crystal & space group & system & functional & remark & result \\
\hline
Hf$_3$Si & - & film with its surfaces parallel to the (100) planes, approximately 11 Å thick & GGA-PBEsol & - & lattice parameter along the a axis 5.325 Å; lattice parameter b 10.78 Å; average distance from each atom to its closest neighbor 2.693 Å; vertical distance between the top and bottom atoms 9.976 Å \\
Ti2Mo8Ge3Si3 & P1 & - & r²SCAN & - & lattice parameter along the a axis 4.917 Å; lattice parameter b 7.324 Å; lattice parameter c 7.340 Å \\
Au$_2$Nb & P6/mmm & Zn-on-Nb substitution, 1-in-9 replacement & r²SCAN & - & lattice parameter along the a axis 4.664 Å; lattice parameter c 2.748 Å; mean distance between the dopant and its 14 nearest neighbours 2.999 Å; relative change in volume per atom 0.242 % \\
zinc-blende MgSe & - & Mo-on-Mg substitution, 1-in-27 replacement & r²SCAN & - & lattice parameter along the a axis 5.951 Å; mean distance between the dopant and its 4 nearest neighbours 2.619 Å; relative change in volume per atom 0.191 % \\
AgBC$_4$N$_4$ & P-43m & Mo-on-Ag substitution, 1-in-4 replacement & r²SCAN & - & lattice parameter along the a axis 5.668 Å; mean distance between the dopant and its 4 nearest neighbours 1.979 Å; relative change in volume per atom -3.905 % \\
scheelite HfGeO$_4$ & - & Li-on-Ge substitution, 1-in-8 replacement & r²SCAN & - & lattice parameter along the a axis 4.878 Å; lattice parameter c 10.49 Å; mean distance between the dopant and its 4 nearest neighbours 1.905 Å; relative change in volume per atom 0.748 % \\
Ca2Cu3O5 & Cmmm & Ba substituting for Ca, 1 in 8 & r²SCAN & - & lattice parameter along the a axis 3.866 Å; lattice parameter b 19.16 Å; lattice parameter c 3.279 Å; mean distance between the dopant and its 8 nearest neighbours 2.683 Å; relative change in volume per atom 3.568 % \\
Mo$_3$TaSe$_8$ & P-6m2 & Te-on-Se substitution (site 4 of 4), 1-in-24 replacement & r2SCAN+D3(BJ) & - & lattice parameter along the a axis 3.350 Å; lattice parameter c 26.03 Å; mean distance between the dopant and its 3 nearest neighbours 2.706 Å; relative change in volume per atom 1.035 % \\
RuCr$_3$V$_4$ & Pmmm & - & r²SCAN & - & lattice parameter along the a axis 2.916 Å; lattice parameter b 4.155 Å; lattice parameter c 8.220 Å \\
In$_4$AgCu$_3$Hf$_4$Mg$_4$ & P-43m & - & r²SCAN & - & lattice parameter along the a axis 6.720 Å; volumetric mass density 8.584 g/cm³; average distance from each atom to its closest neighbor 2.888 Å; average nearest-neighbor distance around Hf (CN = 14) 3.103 Å \\
LiN$_3$ & R-3m & O-on-N substitution (1-fold site), 1-in-24 replacement & r²SCAN & doubtful: the cell's symmetry or starting geometry may have kept it from a lower structure & lattice parameter along the a axis 3.212 Å; lattice parameter c 14.33 Å; mean shortest interatomic distance from the doping site 1.260 Å; relative change in volume per atom -1.152 % \\
GaSiTe$_4$ & I-4 & Zn-on-Ga substitution, 1-in-8 replacement & r²SCAN & - & lattice parameter along the a axis 6.006 Å; lattice parameter c 10.74 Å; mean distance between the dopant and its 4 nearest neighbours 2.641 Å; relative change in volume per atom -0.873 % \\
CoSi$_4$ & P3$_1$21 & Fe-on-Co substitution, 1-in-6 replacement & r²SCAN & - & lattice parameter along the a axis 5.711 Å; lattice parameter c 7.264 Å; mean distance between the dopant and its 8 nearest neighbours 2.310 Å; relative change in volume per atom 0.154 % \\
rutile MgF$_2$ & - & Ag-on-Mg substitution, 1-in-8 replacement & HSE06 & - & lattice parameter along the a axis 4.675 Å; lattice parameter c 3.135 Å; mean distance between the dopant and its 6 nearest neighbours 2.186 Å; relative change in volume per atom 4.111 % \\
AlIr$_2$Ti & I4/mmm & Ru-on-Ir substitution, 1-in-16 replacement & r²SCAN & - & lattice parameter along the a axis 4.130 Å; lattice parameter c 6.664 Å; mean distance between the dopant and its 12 nearest neighbours 2.741 Å; relative change in volume per atom -0.192 % \\
MoCaSiO$_5$ & C2/c & - & r²SCAN & - & lattice parameter along the a axis 6.662 Å; lattice parameter b 8.799 Å; lattice parameter c 7.218 Å \\